Simulation summary

formula & space group & system & functional & remark & E_surf [J m⁻²] \\
\hline
Zr3Zn2O & P4132 & (001) surface, 3.6 Å film & DFT (LDA) & doubtful: it includes the strain energy of another functional's geometry & 2.12 \\
Rb2Se2Te(110) surface & Cmc21, orthorhombic & slab thickness = 12.7 Å & DFT (LDA) & doubtful: it includes the strain energy of another functional's geometry & 0.32 \\
Ca3Ge2In3Rh(10-10) surface & P-62m, hexagonal & slab thickness = 19.0 Å & MACE-MPA-0 (machine-learned potential) & - & 0.81 \\
Al2C2CrV3(11-20) surface & P3m1, trigonal & slab thickness = 5.7 Å & DFT-PBEsol & - & 3.10 \\
TaMo5 & P-3m1 & (10-10) surface, 15.5 Å film & EAM (force field) & - & 2.49 \\
La3Rh2CuIn3 & P-62m & (10-10) surface, 13.0 Å film & hybrid DFT (HSE06) & doubtful: it includes the strain energy of another functional's geometry & 1.02 \\
IrNi(001) surface & I41/amd, tetragonal & slab thickness = 7.5 Å & DFT-PBEsol & - & 3.29 \\
CoNi5(110) surface & P4/mmm, tetragonal & slab thickness = 5.2 Å & EAM (force field) & - & 2.35 \\
Au2Ga2Sb(0001) surface & P63/mmc, hexagonal & slab thickness = 12.8 Å & HISS+SOC & doubtful: it includes the strain energy of another functional's geometry & 0.71 \\
La2MgO4(110) surface & Cmce, orthorhombic & slab thickness = 7.5 Å & DFT (r2SCAN) & - & 1.39 \\
La3Ga3Ge & Imm2 & (010) surface, 8.8 Å film & DFT (r2SCAN) & - & 1.24 \\
Bi2Ca2SSr2(100) surface & I4/mmm, tetragonal & slab thickness = 5.2 Å & r2SCAN+SOC & doubtful: it includes the strain energy of another functional's geometry & 0.48 \\
Ni2Pt(100) surface & C2/m, monoclinic & slab thickness = 3.9 Å & MACE-MPA-0 (machine-learned potential) & - & 2.13 \\
BeNaP(11-20) surface & P63/mmc, hexagonal & slab thickness = 5.5 Å & hybrid DFT (HSE06) & - & 1.01 \\
AlCuNi(001) surface & Cmcm, orthorhombic & slab thickness = 5.7 Å & hybrid DFT (HSE06) & doubtful: it includes the strain energy of another functional's geometry & 1.92 \\
CdGeO6Te(11-20) surface & P312, trigonal & slab thickness = 7.6 Å & MACE-MPA-0 (machine-learned potential) & - & 1.10 \\
Ta3Nb2Au & P4/mmm & (101) surface, 12.6 Å film & r2SCAN-L & doubtful: it includes the strain energy of another functional's geometry & 2.32 \\
Co2Ni2Pd(110) surface & I4/mmm, tetragonal & slab thickness = 3.6 Å & EAM (force field) & - & 1.89 \\
Cu7Ni2(10-10) surface & P-31m, trigonal & slab thickness = 3.7 Å & DFT (r2SCAN) & - & 2.03 \\
Pd2PtSn3Y3(10-10) surface & P-62m, hexagonal & slab thickness = 6.4 Å & DFT (r2SCAN) & - & 1.34 \\
AlC2SiTi4(11-20) surface & P-6m2, hexagonal & slab thickness = 4.5 Å & N12 & doubtful: it includes the strain energy of another functional's geometry & 2.66 \\
Mg4Rh5Sc(110) surface & P4/mmm, tetragonal & slab thickness = 4.4 Å & DFT (r2SCAN) & - & 1.67 \\
IrIn5 & I4/mcm & (100) surface, 7.1 Å film & PET-OMat-S (machine-learned potential) & - & 0.49 \\
Ag2SnTe3(010) surface & Fdd2, orthorhombic & slab thickness = 6.8 Å & DFT (r2SCAN) & doubtful: it includes the strain energy of another functional's geometry & 0.30 \\
ordered Hg0.4Zn0.6Te(11-20) surface & R3m, rhombohedral & slab thickness = 6.6 Å & hybrid DFT (HSE06) & - & 0.21 \\
Rb2H2Te & C2/c & (010) surface, 11.8 Å film & SCAN+rVV10 & doubtful: it includes the strain energy of another functional's geometry & 0.24 \\
Ag4Cu(110) surface & I4/m, tetragonal & slab thickness = 13.4 Å & DFT (r2SCAN) & - & 1.13 \\
Au4Cu2Zn3(001) surface & C2/m, monoclinic & slab thickness = 11.8 Å & BEEF-vdW & doubtful: it includes the strain energy of another functional's geometry & 0.73 \\
Al2ScSi(100) surface & I-4m2, tetragonal & slab thickness = 3.9 Å & DFT (r2SCAN) & - & 1.27 \\
BaO2Zn(010) surface & Pna21, orthorhombic & slab thickness = 11.0 Å & PET-OMAD-S (machine-learned potential) & - & 0.53 \\
InSnY(11-20) surface & P3m1, trigonal & slab thickness = 4.6 Å & vdW-DF-cx & doubtful: it includes the strain energy of another functional's geometry & 0.89 \\
CN2Nb3(010) surface & P21, monoclinic & slab thickness = 15.6 Å & vdW-DF-cx & doubtful: it includes the strain energy of another functional's geometry & 2.93 \\